First-principles data

Task: estimate the rMS-RPBEl result for ZnRu$_{4}$Hf$_{5}$ (space group P4/mmm) (remark: doubtful: it includes the strain energy of another functional's geometry).
Answer: heat of formation -0.71 eV per atom

Q: What does r²SCAN give for a neutral sulfur monovacancy (VS) in Cu$_{3}$BaS$_{3}$ (space group R$\bar{3}$) (28-atom supercell)?
A: The N(E) within ~0.4 eV of E$_{F}$ is 0.454 states/eV per atom.

Task: estimate the r²SCAN+rVV10 result for mercury substituting for gallium (HgGa) in GaCdSbS (space group R3m) (sublattice concentration 1/7).
Answer: calculated max. energy gap near E$_{F}$ 0.203 eV and calculated E$_{gap}$ (HOMO-LUMO) 0.000 eV

Q: What does HSE06 give for the (11-20) surface of SrCa2Zn2Si2 (space group R-3m) (6.3 Å film)?
A: The calculated electronic band gap is 0.00 eV.